{"compound": "AgGaTe2", "space_group": "I-42d", "method": "r2SCANh", "net magnetization [μ_B/atom]": 0.00}
{"compound": "BaGa2O4", "space_group": "P63", "method": "DFT-r2SCAN", "theoretical density [g cm⁻³]": 5.15, "formation energy ΔEcp relative to the most competing phases [meV/atom]": 6, "atomization energy per atom [eV/atom]": 5.17}
{"compound": "V7Ga", "space_group": "I4/mmm, tetragonal", "system": "spin polarisation off", "method": "DFT-r2SCAN", "theoretical density [g cm⁻³]": 6.59, "atomization energy per atom [eV/atom]": 4.53, "DOS at EF [per eV per atom]": 1.461}
{"compound": "Ca2InAsN4", "space_group": "P21, monoclinic", "method": "DFT-HSE06", "calculated minimum vertical gap between the valence and conduction bands [eV]": 2.74, "theoretical density [g cm⁻³]": 4.72}